[DD-PBE0 on HSE06 geometries] C [Fd-3m], Mg on C's site next to a vacancy of C, charge -3, spin 1/2, about Ci symmetry, nucleus: C with 4 C at 1.53 to 1.55 Å, 2.43 Å from the atom with the most spin, mean of 2 alike: isotropic ¹³C hyperfine coupling a = 11.0 MHz, axial ¹³C hyperfine coupling b (A∥ = a + 2b) = 1.70 MHz, net spin on the atom (in its Voronoi cell) = 0.012 electrons
[r²SCAN on HSE06 geometries] 4H-SiC [P63mc], Al at the Si position paired with B at the Si position, 4H polytype, charge -1, spin 1/2, on the hexagonal site of Si and the quasi-cubic site of Si, about Cs symmetry, nucleus: C with 3 Si at 1.86 Å, with the most spin (remark: in a test radical the isotropic part was over 25% off the all-electron value): isotropic ¹³C hyperfine coupling a = 131 MHz, axial ¹³C hyperfine coupling b (A∥ = a + 2b) = 55.6 MHz